formula & system & theory & remark & passivation reaction energy (negative if exothermic) exchanging atoms with trigonal Se and grey As (Fermi level at mid-gap of In0.5Ga0.5As) [eV] \\
\hline
As dangling bond (backed by two Ga and one In) with Se in place of the As near the interface of Al2O3 on In0.5Ga0.5As(110) & 0.6 Å into the In0.5Ga0.5As from interface 1, the upper (110) face of In0.5Ga0.5As against Al2O3 & HSE06 & one site in one model; the defect moves or rebonds away from this site; not checked against measurements & -0.75 \\